Computed values

rVV10 run on HfSn2Te6 in P-3m1, (0001) in-plane biaxial strain of +2% finished: lowest zone-center optical phonon frequency (negative if imaginary) = 12.97 1/cm
HSE run on MgLi2SnTe4 in I-4 finished: lowest zone-center optical phonon frequency (negative if imaginary) = 46.39 1/cm
rVV10 run on HfZrSnS6 in R3, pressure: 2 GPa finished: volume = 22.2 Å^3/atom
HSE run on Ge3N2 in R-3m finished: lowest zone-center optical phonon frequency (negative if imaginary) = -154.1 1/cm
r2SCAN+D3(BJ) run on HfZrTi2S8 in P3m1, -3% uniaxial strain along [11-20] finished: average lateral strain = 0.526 %
AM05 run on Mg2CdZnSe2S2 in Amm2 finished: volume = 24.1 Å^3/atom
r²SCAN run on AgPd2Sn in P4mm (remark: doubtful) finished: average Fermi velocity = 6.121 10⁵ m/s
LDA run on Si6C4SnGe in Cm finished: volume = 14.2 Å^3/atom